Simulation summary

compound, system, functional, remark, result
Cu(111)/bcc Ta(110) CSL heterointerface containing Be, "one solute atom per 0.78 nm², matched at 14:10 surface cells, rotated by 10.2°, Ta strained by 3.1% and -2.7%", PBEsol, "not checked against measurements; an idealized interface, with no sites tried inside the Ta", segregation energy from a substitutional site in bulk Cu (negative if bound) (most stable site) -0.24 eV
Ni at the coincidence boundary between Cu (111) and hexagonal wurtzite AlN (000-1) terminated by N, "one solute atom per 0.72 nm², matched at 13:9 surface cells, rotated by 13.9°, AlN strained by -2.2% and -2.2%", r2SCAN, "not checked against measurements; an idealized interface, with no sites tried inside the AlN; the cell's two interfaces act on each other across the thin layer", segregation energy from a substitutional site in bulk Cu (negative if bound) (most stable site) -0.06 eV
fcc Cu Σ13 (510)[001] symmetric tilt grain boundary containing Pd, one solute atom per 0.98 nm², r2SCAN, this method missed its lab check, segregation energy from a substitutional site in bulk Cu (negative if bound) (most stable site) -0.50 eV
Zn at the Cu(001)/TiN(001) coincidence interface, "one solute atom per 0.83 nm², matched at 13:9 surface cells, rotated by 33.7°, TiN strained by 1.5% and 1.5%", PBEsol, "not checked against measurements; an idealized interface, with no sites tried inside the TiN", segregation energy from a substitutional site in bulk Cu (negative if bound) (most stable site) -0.14 eV
molybdenum at the coincidence-lattice interface of copper (111) with the nitrogen-terminated (0001) face of WC-type TaN, "substituting on the most compressed Cu site, one solute atom per 0.66 nm², matched at 4:3 surface cells, rotated by 30°, TaN strained by -0.6% and -0.6%", r2SCAN, "not checked against measurements; an idealized interface, with no sites tried inside the TaN; the two sides sheared, so it depends on the coverage", segregation energy from a substitutional site in bulk Cu (negative if bound) 0.14 eV
Pt at the coincidence interface of Cu(111) with cubic (3C) SiC(111) terminated by Si, "substituting for Cu 1.0 Å from the interface plane, one solute atom per 0.72 nm², matched at 13:9 surface cells, rotated by 13.9°, SiC strained by -1.4% and -1.4%", r2SCAN, "not checked against measurements; an idealized interface, with no sites tried inside the SiC", segregation energy from a substitutional site in bulk Cu (negative if bound) -0.24 eV